## amorphous SiO2 with 4.1 OH per nm², band of the O-H stretch of hydrogen-bonded OH bonded to Si (the higher in wavenumber of 2 such; one mode per cell) at the reacting site before the step O-H* + O-Hf(OH)3* → (O)2Hf(OH)2* + H2O (earlier: HfCl4 binds at O-H and loses Cl as HCl, then H2O replaces the grafted group's Cl with OH, releasing HCl (three times)), 1.5 nm² cell
r2SCAN+rVV10 results
remark: one small patch, and a learned potential made the glass
mean bond distance of the stretching bonds: 0.975 Å
bond-parallel Cartesian force constant k∥ between the two bonded atoms: 43.9 eV/Å²
H···O hydrogen-bond length: 1.91 Å

## amorphous InGaZnO4 surface with 6.9 OH groups per nm², band of the C-C stretch of CH3 bonded to C (mixed with the rock of CH3 bonded to C; skeletal bend at C bonded to three C and N; the highest in wavenumber of 3 such; 2 modes per cell) at the reacting site before the step O-H* + O-SiH2(NHtBu)* → (O)2SiH2* + tBuNH2 (earlier: SiH2(NHtBu)2 binds at O-H and loses NHtBu as tBuNH2), in-plane cell area of 1.2 nm²
PBEsol results
remark: one small patch, and a learned potential made the glass
mean bond distance of the stretching bonds: 1.528 Å